## tetragonal ScMgAl2 (space group P4_2/mmc, tetragonal)
r2SCAN results
ρph(300 K) along the best-conducting direction (r2SCAN, SOC-corrected where applicable): 9.37 uOhm cm
phonon-limited resistivity–density product at 300 K: 27.8 μΩ cm g/cm³

## cubic Li12Mg5Al12 (space group I-43m, cubic)
r2SCAN results
volume per atom: 17.7 Å³/atom

## monoclinic Ge4S5 (space group C2/m, monoclinic)
r2SCAN+rVV10 results
E_form: -0.21 eV atom⁻¹

## orthorhombic MgZnBr4 (space group Cmcm, orthorhombic)
r2SCAN results
bulk elastic modulus: 25 GPa

## tetragonal copper(II) aluminate (space group I4_1/amd, tetragonal)
Boltzmann equation in r2SCAN+U results
remark: without scattering by spins
lattice thermal conductivity anisotropy κ_max/κ_min at 300 K (r2SCAN+U): 1.1
smallest principal value of the r2SCAN+U lattice thermal conductivity tensor at 300 K: 5.99 W m⁻¹ K⁻¹
directionally averaged κL at 300 K (BTE, r2SCAN+U): 6.25 W m⁻¹ K⁻¹

## hexagonal CsK2P(10-10) surface (space group P6_3mc, hexagonal)
r2SCAN+rVV10 results
specific surface energy: 0.24 J/m^2

## monoclinic CaMnAl2O6 (space group C2/m, monoclinic), temperature: 300
Boltzmann equation in PET-MAD, on a structure that the potential relaxed and DFT didn't results
off-diagonal fraction κOD/κL at 300 K (phonon Boltzmann transport, MLFF): 4.27 %
4ph share of the total scattering rate of heat-carrying phonons at 300 K (phonon BTE with an ML potential): 4.3 %
Λ at κ_cum/κL = 0.5 (MLP-based phonon BTE, 300 K): 23.5 nm
κL along a at 300 K (MLIP, BTE): 11.20 W m⁻¹ K⁻¹
lattice thermal conductivity along the b axis at 300 K from the Boltzmann transport equation with a machine-learning potential: 10.77 W m⁻¹ K⁻¹
c-axis κ_lat at 300 K from Boltzmann transport with a machine-learned force field: 6.33 W m⁻¹ K⁻¹

## trigonal CaMg2P2 (space group P-3m1, trigonal), temperature: 300
HSE06 results
c-axis lattice thermal conductivity at 300 K from the Boltzmann transport equation with HSE06: 7.32 W m⁻¹ K⁻¹